{"compound": "a free-standing (100) film of 6 cation layers cut from antipolar orthorhombic (Pbca) Hf0.5Zr0.5O2", "system": "indexed on a 10.0 × 5.2 × 5.1 Å cell, Hf and Zr in alternate planes, with 1 HF taken up on each face per 27 Å² cell", "method": "HSE06 on r2SCAN+rVV10 geometries", "remark": "not checked against measurements", "γ_surf (mean of both faces, relative to the crystal and free HF at 0 K) [J/m2]": 0.50, "E_form from bulk monoclinic P21/c and free molecular HF at 0 K [meV per cation]": 193.4, "energy of the uncleaved crystal above the bulk monoclinic phase (space group P21/c) [meV per cation]": 55.4}